Calculated properties

Q: What does DFT-PBEsol give for a sheet of MoNbS3Se (uniaxial strain of -1.5% parallel to the shortest primitive vector)?
A: The average DOS within approximately ±0.2 eV of the Fermi level is 0.486 states/eV per atom.

Task: estimate the DFT-PBEsol result for FeMg2TaO6 [Fm-3m].
Answer: average DOS within approximately ±0.2 eV of the Fermi level 0.331 states/eV per atom, spin polarisation of the electronic states near the Fermi level -97.11 % and largest on-site spin moment 0.907 μ_B

Task: estimate the DFT-r2SCAN result for NbHfCo4Si4 [Cmmm, No. 65] (biaxially strained by +2.4% in the (010) plane).
Answer: average DOS within approximately ±0.2 eV of the Fermi level 0.518 states/eV per atom, strain energy per atom 17.75 meV/atom and direction-averaged in-plane stress σip (positive for tension) 8.355 GPa

Q: What does r2SCAN+rVV10 give for AlRhMo3Nb3 [Pmm2, No. 25]?
A: The average DOS within approximately ±0.2 eV of the Fermi level is 1.163 states/eV per atom.

Q: What does DFT-PBEsol give for NbOTe [Cmmm, No. 65]?
A: The average DOS within approximately ±0.2 eV of the Fermi level is 0.717 states/eV per atom.

Q: What does r2SCAN+rVV10 give for AlB3N2P2 [Cm]?
A: The average DOS within approximately ±0.2 eV of the Fermi level is 0.161 states/eV per atom.

Task: estimate the DFT-r2SCAN result for NiRuGe4 [R-3m, No. 166] (biaxially strained by +2% in the (10-10) plane).
Answer: average DOS within approximately ±0.2 eV of the Fermi level 0.458 states/eV per atom, strain energy per atom 5.372 meV/atom and direction-averaged in-plane stress σip (positive for tension) 2.704 GPa

Q: What does DFT-r2SCAN give for Zn2SrSb2 [P-3m1, No. 164] (uniaxially strained by +3% along [11-20]) (remark: doubtful)?
A: The average DOS within approximately ±0.2 eV of the Fermi level is 0.027 states/eV per atom.

Q: What does AM05 give for SnSb7 [R3m, No. 160] (uniaxially strained by +1% along [11-20])?
A: The average DOS within approximately ±0.2 eV of the Fermi level is 0.345 states/eV per atom.

Task: estimate the optB88-vdW result for Pb2MoHfS4 [P-6m2, No. 187].
Answer: average DOS within approximately ±0.2 eV of the Fermi level 0.597 states/eV per atom

Task: estimate the optB88-vdW result for PtVSe4 [C2/m, No. 12].
Answer: average DOS within approximately ±0.2 eV of the Fermi level 0.413 states/eV per atom, spin polarisation of the electronic states near the Fermi level 60.65 % and largest on-site spin moment 1.278 μ_B

Q: What does r2SCAN+SOC give for cubic Laves phase Al2Y?
A: The average DOS within approximately ±0.2 eV of the Fermi level is 0.576 states/eV per atom.

Task: estimate the DFT-PBE result for AgLi2HF2 [P-3m1, No. 164] (biaxially strained by -2.25% in the (0001) plane).
Answer: average DOS within approximately ±0.2 eV of the Fermi level 0.065 states/eV per atom

Q: What does DFT-PBEsol give for ordered Hf0.5Ti0.5Ge [Cmmm, No. 65] ([010] axis strained by +3%, remaining dimensions unchanged)?
A: The average DOS within approximately ±0.2 eV of the Fermi level is 0.528 states/eV per atom.

Task: estimate the DFT (LDA) result for VTaS2Se2 [P3m1, No. 156] (in the unit cell of TaReS2Se2).
Answer: average DOS within approximately ±0.2 eV of the Fermi level 0.698 states/eV per atom, spin polarisation of the electronic states near the Fermi level -21.04 % and largest on-site spin moment 0.740 μ_B

Task: estimate the DFT-PBE result for NiAs-type TiS (uniaxially strained by +0.5% along [0001]).
Answer: average DOS within approximately ±0.2 eV of the Fermi level 0.597 states/eV per atom, average band velocity magnitude at EF 2.671 10⁵ m/s, strain energy per atom 0.204 meV/atom and axial stress under uniaxial loading (tensile positive) 1.158 GPa

Task: estimate the DFT-PBEsol result for ZrCu [R-3m, No. 166].
Answer: average DOS within approximately ±0.2 eV of the Fermi level 1.062 states/eV per atom, average band velocity magnitude at EF 3.987 10⁵ m/s and total-energy difference E − E_Cm 328.0 meV/atom

Task: estimate the LAK result for Ge2SiC [P-4m2, No. 115] (biaxially strained by -1% in the (100) plane).
Answer: average DOS within approximately ±0.2 eV of the Fermi level 0.018 states/eV per atom, strain energy per atom 2.704 meV/atom and direction-averaged in-plane stress σip (positive for tension) -2.787 GPa

Task: estimate the AM05 result for Ga2Pt2Y [I4/mmm, No. 139].
Answer: average DOS within approximately ±0.2 eV of the Fermi level 0.507 states/eV per atom

Q: What does DFT-PBEsol give for MoAsBr [P-6m2]?
A: The average DOS within approximately ±0.2 eV of the Fermi level is 0.937 states/eV per atom.

Task: estimate the DFT-PBEsol result for a sheet of SnTeSe (on the lattice of WTeSe).
Answer: average DOS within approximately ±0.2 eV of the Fermi level 0.262 states/eV per atom

Q: What does DFT (LDA) give for Cd2AsI [P-6m2, No. 187] (1 GPa)?
A: The average DOS within approximately ±0.2 eV of the Fermi level is 0.253 states/eV per atom and the average band velocity magnitude at EF is 5.042 10⁵ m/s.

Q: What does DFT (LDA) give for Pt4InGa [P-6m2]?
A: The average DOS within approximately ±0.2 eV of the Fermi level is 0.289 states/eV per atom.

Q: What does DFT-r2SCAN give for MoW2TaC4 [Amm2, No. 38] (in the unit cell of TaW2MoN4)?
A: The average DOS within approximately ±0.2 eV of the Fermi level is 0.336 states/eV per atom.